{"compound": "Hf2Ir5Ta", "space_group": "Pbam", "method": "SevenNet-0 (machine-learned potential)", "volume per atom [Å^3/atom]": 16.2}
{"compound": "ordered Ba1.5Ca0.5LaNbO6", "space_group": "Pm", "method": "SevenNet-0+D3(BJ) (machine-learned potential)", "volume per atom [Å^3/atom]": 15.9}